DFT results

a (100)-oriented columbite-type magnesium niobate surface (terminated by a half-occupied layer of Mg, with O beneath, from the bulk band edges) was studied in hybrid DFT (HSE06), where its ionization potential (IP) equals 6.3 eV.

Within r2SCAN+rVV10, a (100)-oriented Al₄MnSe₈Zn surface (P-4, No. 81) (terminated by 2 Se (out of 3 Se), with MnAl₂ beneath, from the bulk band edges) is found to have an ionization potential (IP) of 6.9 eV.

Experiment gives C (diamond, Fd-3m) an ionisation energy of 6.02 eV (single crystal, photoelectric threshold, type IIb, photoemission). Within DFT (r2SCAN), the (110) face of cubic diamond (carbon) (terminated by a half-occupied layer of C, with C beneath, from the bulk band edges) is found to have an ionization potential (IP) of 5.7 eV.

Within hybrid DFT (HSE06), the (101) surface of ZnGeN2 (I-42d) (ending in half a plane of N over Zn, from the bulk band edges) is found to have an ionization potential (IP) of 6.6 eV.

Within r2SCAN+rVV10, a (20-1)-oriented Na(CH₄ON₂)Cl·H₂O surface (C2, No. 5) (H-terminated, with HCl beneath, from the bulk band edges) is found to have an ionization potential (IP) of 7.0 eV.

Within hybrid DFT (HSE06), a (010)-oriented Hg₂(H₄TeO₆)(H₆TeO₆)·2H₂O surface (P-1, No. 2) (terminated by H (out of HO), with O (out of HO), H (out of HO), H, O (out of HO) and O beneath, from the bulk band edges) is found to have an ionization potential (IP) of 6.0 eV.

The (001) surface of Bi3PS3 (P21/m) (ending in S over Bi2P, from the bulk band edges) was studied in hybrid DFT (HSE06), where its ionization potential (IP) equals 4.7 eV.

a (101)-oriented FPSrZn surface (P4/nmm, No. 129) (P-terminated, with ZnF beneath, from the bulk band edges) was studied in hybrid DFT (HSE06), where its ionization potential (IP) equals 4.8 eV.